formula & system & theory & average distance between the defect P atom and 4 neighboring O atoms [Å] \\
\hline
zircon-type hafnium orthosilicate & (P_Si–Ti_Hf) defect complex, Cs geometry, charge q = -1 & RPBE at r2SCAN's lattice & 1.547 \\